| compound | symmetry | system | method | remark | result |
|---|---|---|---|---|---|
| gas-phase reaction Sc(MeCp)3 + NH3 → Sc(MeCp)2(NH2) + MeCpH | - | - | r²SCAN-D4//PBE0-D3(BJ) | not checked against measurements | reaction enthalpy at 298 K 13.2 kJ mol⁻¹ |
| beta-Ga2O3 | #12 | molybdenum dopant on a gallium site, 4i Wyckoff site, 4 O neighbours, mean distance 1.85 Å | r²SCAN with HSE06 band edges | a further charge may be stable | highest stable charge q 3 e; q_min (lowest stable charge state) 0.00 e |
| bare (110) face of tungsten | - | reaction Zr(NMe2)4 → Zr(NMe2)3* + NMe2* (Zr(NMe2)4 = tetrakis(dimethylamido)zirconium) at a full inhibitor layer of (dimethylamino)trimethylsilane (bound by SiMe3(NMe2) → SiC5H14N* + ½ H2; 2.0 per nm²), 1.48 nm² surface unit cell, gas-phase pressure of 10 Pa | transition-state theory on optB88-vdW//r²SCAN+rVV10 | not checked against measurements; other bonds change too; the inhibitors move aside, over an unknown barrier; the product can fall back, so it assumes a further step that takes 1 s; with estimated vibrations | base-10 logarithm of the per-site net rate in s⁻¹ at 150 °C, assuming no competing reactions -19.3; base-10 logarithm of the per-site net rate in s⁻¹ at 250 °C, assuming no competing reactions -19.6; base-10 logarithm of the per-site net rate in s⁻¹ at 350 °C, assuming no competing reactions -19.7 |
| the gas-phase ion-pair formation e⁻ + Y(SH) → Y⁺ + SH⁻ + e⁻ | - | - | PBE0-D3(BJ)//ωB97X-D3(BJ) | not checked against measurements; a ground state's spin is unsure | 0 K thermochemical threshold energy 7.86 eV |
| amorphous Ga-Zn oxide (Ga:Zn = 2:1) | - | Ga atom (bonded to 4 O; 2.17 Å from the defect) at an O vacancy (charge +2; the missing O was bonded to 3 Ga; nearest metals Ga at 2.2 Å, Ga at 2.2 Å, Ga at 2.8 Å, Ga at 3.3 Å and Zn at 3.4 Å) | LAK on r²SCAN geometries | such values missed their lab check; a learned potential made the glass; includes a lasting rearrangement of the glass | nuclear quadrupole coupling constant C_Q of ⁷¹Ga -19.9 MHz |
| N at the asymmetric 60° grain boundary (-9 3 4)/(-5 -1 20) in C11b MoSi2 | - | lowest-energy decoration found, 3.32 solute atoms per nm² | LAK + Landauer transport | the same calculation in r2SCAN missed its lab check on pure metals' clean boundaries; the solute changed the boundary's structure; sensitive to the cell, as the crystal has few channels; may not be converged | impurity-induced excess boundary resistance (resistance × area) 11.1 fΩ m²; RA product 37.3 fΩ m²; mean reflection coefficient for electrons arriving from the (-9 3 4) grain 79.5 %; mean reflection coefficient for electrons arriving from the (-5 -1 20) grain 82.1 %; ballistic Landauer conductance per unit area 0.02165 ×10¹⁵ S/m² |
| SiI3CH2CHCH2 on the mixed nickel/silicon-terminated NiSi (111) surface | - | - | r²SCAN+rVV10//rev-vdW-DF2 | the same calculation in rev-vdW-DF2 missed its lab check on binding energies | harmonic Gibbs free energy of adsorption at 10 Pa and 200 °C -0.53 eV; harmonic Gibbs free energy of adsorption at 10 Pa and 300 °C -0.20 eV; harmonic Gibbs free energy of adsorption at 10 Pa and 400 °C 0.13 eV |
| amorphous In-W oxide (In:W = 5:1) | - | - | TASK | a learned potential made the glass; not checked against measurements | mean m_e* 0.419 m_0 |